Simulation summary

crystal & symmetry & system & theory & remark & result \\
\hline
alpha-Al₂O₃ & - & Ni interstitial (Niᵢ), charge +2, spin 1, about S6 symmetry, nucleus: O with 4 Al at 1.90 to 2.08 Å and 1 Ni at 1.97 Å, 1.97 Å from the atom with the most spin, mean of 6 alike & r2SCAN on HSE06 geometries & - & CQ(¹⁷O) 2.12 MHz; local spin population from Voronoi analysis 0.070 electrons \\
monoclinic HfO₂ & P2₁/c & S–Sr defect pair (S_O–Sr_Hf), charge -1, spin 1/2, on the O site with 3 Hf at a mean 2.08 Å, about C1 symmetry, nucleus: O with 3 Hf at 2.06 to 2.25 Å and 1 S at 2.33 Å, 2.33 Å from the atom with the most spin & r2SCAN on HSE06 geometries & this charge is never the stable one & CQ(¹⁷O) -3.02 MHz; local spin population from Voronoi analysis 0.277 electrons \\
hexagonal La₂O₃ & - & vanadium on the La site, charge 0, spin 1, about C3v symmetry, nucleus: O with 1 V at 1.97 Å and 3 La at 2.36 Å, 1.97 Å from the atom with the most spin & r2SCAN on HSE06 geometries & - & CQ(¹⁷O) -2.46 MHz; local spin population from Voronoi analysis 0.061 electrons \\
β-Ga2O3 & C2/m & Fe on Ga's site next to interstitial H, charge 0, spin 2, on the Ga site with 6 O at a mean 2.00 Å, about C1 symmetry, nucleus: O with 3 Ga at 1.84 to 2.03 Å and 1 Fe at 2.17 Å, 2.17 Å from the atom with the most spin & DD-PBE0 on HSE06 geometries & the sign means little, as η is near 1 & CQ(¹⁷O) 3.25 MHz \\